[MACE-MPA-0 (machine-learned potential)] BaPbGe2O6 [P4/mmm]: V/N = 12.3 Å^3/atom
[PBEsol] rhombohedral BiAlO₃ (11-20), 8.0 Å thin film: IP = 5.76 eV
[PBEsol] Ag₂InSn [P2₁/m, No. 11]: V/N = 20.9 Å^3/atom
[PBE] ScVAl₂ (110) [Pmmm, No. 47], 4.6 Å thin film (remark: doubtful: it includes the strain energy of another functional's geometry): specific surface energy = 1.35 J/m²